First-principles data

r2SCAN+rVV10 gives B33 NiTi (Cmcm) (-0.5% biaxial strain in the (001) plane) a DOS near EF (about ±0.2 eV) of 0.481 states/eV per atom, an average Fermi velocity of 2.681 10⁵ m/s, an energy difference ΔE with respect to the unstrained lattice of 0.342 meV per atom and an average in-plane normal stress (+ tensile, − compressive) of -0.987 GPa.

HSE12 gives SrAuCuGe2 (I-4m2) (biaxially strained by +2.25% in the (001) plane, cell otherwise fixed) a DOS near EF (about ±0.2 eV) of 0.269 states/eV per atom, an energy difference ΔE with respect to the unstrained lattice of 9.997 meV per atom and an average in-plane normal stress (+ tensile, − compressive) of 3.335 GPa.

optB86b-vdW+U predicts that Gd3ScC (Pm-3m) (at the lattice parameters of Gd3ScO) has a DOS near EF (about ±0.2 eV) of 1.227 states/eV per atom, a spin polarization near EF of 14.80 % and a maximum site-projected spin moment of 7.014 μB.

DFT (LDA) gives Ir2ZnAl (Fm-3m) a DOS near EF (about ±0.2 eV) of 0.251 states/eV per atom and an average Fermi velocity of 9.518 10⁵ m/s.

DFT-HSE06 gives rock salt aluminum phosphide a DOS near EF (about ±0.2 eV) of 0.246 states/eV per atom and an average Fermi velocity of 7.241 10⁵ m/s.

DFT-PBEsol predicts that barium disilicide (P6/mmm) has a DOS near EF (about ±0.2 eV) of 0.579 states/eV per atom and an average Fermi velocity of 5.496 10⁵ m/s.

DFT (LDA) predicts that Heusler Co2MnGa (Fm-3m) has a DOS near EF (about ±0.2 eV) of 0.522 states/eV per atom, an average Fermi velocity of 1.818 10⁵ m/s, a spin polarization near EF of 84.96 % and a maximum site-projected spin moment of 2.509 μB. As measured, Co2MnGa (Fm-3m) has an ordered moment of 3 μB (L21, for Mn).

optPBE-vdW predicts that FeRh3Al2 (P4/mmm) has a DOS near EF (about ±0.2 eV) of 0.549 states/eV per atom, a spin polarization near EF of -66.68 %, an arithmetic mean of the Voigt and Reuss shear moduli of 87.18 GPa, an isotropic Young's modulus in the Voigt–Reuss–Hill (VRH) scheme of 226.9 GPa, an elastic constant C11 of 279.3 GPa and an elastic constant C12 of 139.1 GPa.

rev-vdW-DF2 predicts that ZrWS2Te2 (P3m1) (P = 6 GPa) has a DOS near EF (about ±0.2 eV) of 0.562 states/eV per atom.

DFT-r2SCAN gives L12 Ni3Sn (Pm-3m) a DOS near EF (about ±0.2 eV) of 0.668 states/eV per atom, an average Fermi velocity of 1.505 10⁵ m/s and a ⟨ρλ⟩ (orientational average) of 27.85 10⁻¹⁶ Ω m².

DFT (LDA) predicts that MgCu2SnSe4 (P-42m) has a DOS near EF (about ±0.2 eV) of 0.122 states/eV per atom.

optB88-vdW predicts that Hf3AuAl3Si2 (P-62m) has a DOS near EF (about ±0.2 eV) of 0.515 states/eV per atom.